First-principles data

Task: estimate the r2SCAN meta-GGA result for the tetragonal ZnIr5Mg2B2(100) surface in P4/mbm, No. 127.
Answer: γ_surf 2.22 J/m2

Task: estimate the r2SCAN+U result for a neutral Mn monovacancy (V_Mn) in monoclinic Mn5O8 in C2/m, No. 12.
Answer: ΔM_tot per vacancy 3 Bohr magnetons

Q: What does r2SCAN meta-GGA give for hexagonal ReTiSi in P-62m, No. 189?
A: The average formation energy E_f for a vacancy set is 2.81 eV.

Task: estimate the the study of a defect (r2SCAN+rVV10, against HSE06's band edges) result for a P interstitial (P_i) in alpha-tetraarsenic tetrasulfide.
Answer: E_form (mid-gap Fermi level, growth conditions favoring the defect) 1.19 eV and ΔE_f of the interstitial (E_F at mid-gap, μ of the pure element) 1.04 eV

Task: estimate the G0W0@r2SCAN (with r2SCAN's spin-orbit coupling added) result for spinel sodium tungstate.
Answer: minimum vertical band gap from one-shot GW with spin-orbit coupling 7.90 eV and theoretical G0W0+SOC direct–fundamental gap difference 0.00 eV

Q: What does r2SCAN meta-GGA give for the hexagonal Hf3GaN2(10-10) surface in P6_3/mmc, No. 194?
A: The γ_surf is 1.71 J/m2.

Task: estimate the r2SCAN meta-GGA result for Ag4SiO4 in P42/n.
Answer: elastic shear modulus 12 GPa and modulus of elasticity 34 GPa

Q: What does HSE06 hybrid DFT give for rhombohedral bismuth ferrite in R3c, No. 161?
A: The theoretical smallest direct gap is 3.48 eV.

Q: What does r2SCAN+rVV10 give for monoclinic Al2CuAgTe2Se2 in C2, No. 5?
A: The formation energy from the elements is -0.53 eV per atom.

Q: What does r2SCAN meta-GGA give for the monoclinic AlCo3Si5(310) surface in C2/c, No. 15 (no spin)?
A: The γ_surf is 1.65 J/m2.

Q: What does the study of adsorption in HSE06+D4 (starting from r2SCAN's structures) give for the (130) surface of Pt3Si2 in Cmcm?
A: The E_ads(H) from HSE06+D4 is -0.50 eV, the E_ads of CO (HSE06+D4) is -1.10 eV and the E_ads(H) − E_ads(CO) (HSE06+D4) is 0.60 eV.

Q: What does r2SCAN meta-GGA give for the orthorhombic Pd3CaBa2O6(010) surface in Fmmm, No. 69 (remark: may be polar)?
A: The γ_surf is 1.35 J/m2.

Task: estimate the r2SCAN+D4 result for trigonal Ga2GeTe2 in P3m1, No. 156.
Answer: theoretical smallest direct gap 0.57 eV

Task: estimate the r2SCAN+rVV10 result for the stannite-type CZTS(110) surface (remark: may be polar).
Answer: γ_surf 0.71 J/m2

Task: estimate the r2SCAN meta-GGA result for CaYAl4 in F-43m.
Answer: average formation energy E_f for a vacancy set 1.48 eV

Q: What does RPBE give for hexagonal TlPdDy in P-62m, No. 189 (compare: elements) (remark: 4f levels left out)?
A: The RPBE band gap is 0.00 eV.

Q: What does r2SCAN meta-GGA give for the (21-1) surface of Ag3AuCd in P21/m?
A: The γ_surf is 0.94 J/m2.

Task: estimate the r2SCAN meta-GGA result for TiSnS2 in R-3m.
Answer: theoretical density 4.51 g/cm^3, decomposition energy ΔE_d (compound minus competing phases) 35 meV per atom, atomisation energy per atom 4.58 eV per atom and DOS at the Fermi level 0.57 per eV per atom

Task: estimate the r2SCAN meta-GGA result for rhombohedral AlIn7Sc24S48 in R3, No. 146.
Answer: theoretical band gap 1.79 eV

Q: What does r2SCAN+D4 give for telluronevskite (Bi3TeSe2) in P-3m1, No. 164?
A: The formation energy from the elements is -0.32 eV per atom.

Task: estimate the r2SCAN meta-GGA result for the (150) surface of Ti2Ge3 in Cmce.
Answer: electron work function 4.32 eV

Task: estimate the r2SCAN+rVV10 result for tetragonal AgBa2O2Cl2 in I4/mmm, No. 139.
Answer: volume 21.0 A^3/atom

Task: estimate the r2SCAN meta-GGA result for trigonal TaMg32Bi15O72 in P3, No. 143.
Answer: formation energy from the elements -2.10 eV per atom

Q: What does r2SCAN meta-GGA give for Y-124 (Y-124)?
A: The B_0 is 119 GPa.
In the lab, it shows a bulk modulus of 118 GPa (powder, neutron diffraction).